- amorphous indium gallium zinc oxide with an atomic ratio of In:Ga:Zn = 2:1:2, O atom (bonded to 1 In and 2 Zn; 1.64 Å from the defect) at interstitial H (charge +1; as a hydroxyl; nearest metals Zn at 2.5 Å, In at 2.6 Å, In at 2.7 Å, Zn at 2.9 Å and In at 3.1 Å): r2SCAN meta-GGA (remark: such values missed their lab check; a learned potential made the glass) nuclear quadrupole coupling constant C_Q of ¹⁷O -2.93 MHz, η$_{Q}$ 0.75
- amorphous indium gallium zinc oxide with an atomic ratio of In:Ga:Zn = 3:2:1, O atom (bonded to 2 In and 1 Ga; 3.57 Å from the defect) at interstitial H (charge +1; as a hydroxyl; nearest metals Ga at 2.4 Å, Zn at 2.7 Å, In at 2.7 Å, Ga at 2.8 Å and In at 3.2 Å): r2SCAN meta-GGA (remark: such values missed their lab check; a learned potential made the glass) nuclear quadrupole coupling constant C_Q of ¹⁷O 5.42 MHz, η$_{Q}$ 0.22